cesium lithium chromium selenide (Cs2Li2CrSe4) [Ibam, #72] (double counting: following, kelvin: 600) was studied in PBEsol+DMFT at 600 K, where its magnetic-ion contribution to the states at the poorer edge of that gap equals 48 %.
barium iron oxide (Ba2FeO4) [Cmce, #64] (double counting: following, kelvin: 600) was studied in PBEsol+DMFT at 600 K, where its magnetic-ion contribution to the states at the poorer edge of that gap equals 38 %.
Within PBEsol+DMFT at 600 K, sodium chromium oxide (Na3CrO4) [I-42m, #121] (double counting: following, kelvin: 600) is found to have a magnetic-ion contribution to the states at the poorer edge of that gap of 0.0 %.
potassium manganese chloride (K2MnCl6) [Fm-3m, #225] (double counting: following, kelvin: 600) was studied in PBEsol+DMFT at 600 K, where its magnetic-ion contribution to the states at the poorer edge of that gap equals 13 %.
CaFeO2 [P-421m] was studied in PBEsol+DMFT at 600 K, where its magnetic-ion contribution to the states at the poorer edge of that gap equals 78 %.
Within PBEsol+DMFT at 600 K, tapiolite FeTa2O6 is found to have a magnetic-ion contribution to the states at the poorer edge of that gap of 4 %.
Within PBEsol+DMFT at 600 K, LaBiMn2O6 [Cc] (double counting: following, kelvin: 600) is found to have a magnetic-ion contribution to the states at the poorer edge of that gap of 70 %.
Within PBEsol+DMFT at 600 K, potassium lanthanum technetium oxide (KLaTcO4) [C2/m, #12] is found to have a magnetic-ion contribution to the states at the poorer edge of that gap of 68 %.
Within PBEsol+DMFT at 600 K, yttrium technetium sulfide (Y2TcS4) [Cmc21, #36] (double counting: following, kelvin: 600) is found to have a magnetic-ion contribution to the states at the poorer edge of that gap of 0.0 %.
Cs2MnBrCl4 [P4/mmm, #123] (double counting: following, kelvin: 600) was studied in PBEsol+DMFT at 600 K, where its magnetic-ion contribution to the states at the poorer edge of that gap equals 37 %.
Within PBEsol+DMFT at 600 K, calcium iron oxide (CaFeO3) [Pnma, #62] (double counting: following, kelvin: 600) is found to have a magnetic-ion contribution to the states at the poorer edge of that gap of 0.0 %.
Within PBEsol+DMFT at 600 K, manganese ruthenium bromide (MnRuBr6) [P312, #149] (double counting: following, kelvin: 600) is found to have a magnetic-ion contribution to the states at the poorer edge of that gap of 0.0 %.
Within PBEsol+DMFT at 600 K, silver manganese iodide (Ag2MnI4) [I-42m, #121] is found to have a magnetic-ion contribution to the states at the poorer edge of that gap of 4 %.
FeTi2VO7 [P-1] (double counting: following, kelvin: 600) was studied in PBEsol+DMFT at 600 K, where its magnetic-ion contribution to the states at the poorer edge of that gap equals 69 %.
monoclinic NaNiO2 (double counting: following, kelvin: 600) was studied in PBEsol+DMFT at 600 K, where its magnetic-ion contribution to the states at the poorer edge of that gap equals 0.0 %.
Within PBEsol+DMFT at 600 K, iron oxide (Fe3O4) [I41/amd, #141] (double counting: following, kelvin: 600) is found to have a magnetic-ion contribution to the states at the poorer edge of that gap of 55 %.
Pr2CoTiO6 [P21/c] was studied in PBEsol+DMFT at 600 K (remark: 4f levels left out), where its magnetic-ion contribution to the states at the poorer edge of that gap equals 1 %.
CoGa2Se4 [I-4] (double counting: following, kelvin: 600) was studied in PBEsol+DMFT at 600 K, where its magnetic-ion contribution to the states at the poorer edge of that gap equals 40 %.
Within PBEsol+DMFT at 600 K, lithium technetium chloride (Li2TcCl6) [C2/m, #12] (double counting: following, kelvin: 600) is found to have a magnetic-ion contribution to the states at the poorer edge of that gap of 0.0 %.
Within PBEsol+DMFT at 600 K, Zn2Al3CrO8 [R-3m] is found to have a magnetic-ion contribution to the states at the poorer edge of that gap of 83 %.
Within PBEsol+DMFT at 600 K, manganese oxide (Mn3O5) [P2/m, #10] (double counting: following, kelvin: 600) is found to have a magnetic-ion contribution to the states at the poorer edge of that gap of 46 %.
lanthanum nickel aluminum oxide (La2NiAlO6) [R32, #155] was studied in PBEsol+DMFT at 600 K, where its magnetic-ion contribution to the states at the poorer edge of that gap equals 0.0 %.
Within PBEsol+DMFT at 600 K, rubidium manganese chloride (Rb2MnCl5) [Cmcm, #63] (double counting: following, kelvin: 600) is found to have a magnetic-ion contribution to the states at the poorer edge of that gap of 43 %.
Ca2FeO3Cl2 [C2/m, #12] (double counting: following, kelvin: 600) was studied in PBEsol+DMFT at 600 K, where its magnetic-ion contribution to the states at the poorer edge of that gap equals 37 %.
Ni3TeO6 [R3, #146] was studied in PBEsol+DMFT at 600 K, where its magnetic-ion contribution to the states at the poorer edge of that gap equals 0.0 %.
Within PBEsol+DMFT at 600 K, lanthanum yttrium manganese oxide (La2YMn3O9) [Pnma, #62] (double counting: following, kelvin: 600) is found to have a magnetic-ion contribution to the states at the poorer edge of that gap of 64 %.
tetragonal BaCoS2 (kelvin: 600) was studied in PBEsol+DMFT at 600 K, where its magnetic-ion contribution to the states at the poorer edge of that gap equals 49 %.
Within PBEsol+DMFT at 600 K, Cs3CoCl5 [I4/mcm] is found to have a magnetic-ion contribution to the states at the poorer edge of that gap of 69 %.
Within PBEsol+DMFT at 600 K, Ba2FeRuO6 [Fm-3m] (double counting: following, kelvin: 600) is found to have a magnetic-ion contribution to the states at the poorer edge of that gap of 33 %.
lithium iron selenide (Li2FeSe2) [Ibam, #72] (double counting: following, kelvin: 600) was studied in PBEsol+DMFT at 600 K, where its magnetic-ion contribution to the states at the poorer edge of that gap equals 75 %.
NaLa4NiO8 [C2/m] (double counting: following, kelvin: 600) was studied in PBEsol+DMFT at 600 K, where its magnetic-ion contribution to the states at the poorer edge of that gap equals 47 %.
crednerite (CuMnO2) (double counting: following, kelvin: 600) was studied in PBEsol+DMFT at 600 K, where its magnetic-ion contribution to the states at the poorer edge of that gap equals 20 %.